Computed values

HSE06 run on Mg2AlTaO6 [R3] finished: heat of formation = -2.95 eV/atom
r2SCAN+U+rVV10 run on Na4Mn5O10 [C2/m] finished: mean atomic volume = 10.8 Å^3/atom
r2SCAN+U run on BaCo2(AsO4)2 [R-3] finished: theoretical minimum direct band gap = 3.37 eV
r2SCAN run on pyrochlore lanthanum hafnate [Fd-3m] finished: magnetic moment = 0.00 μB per atom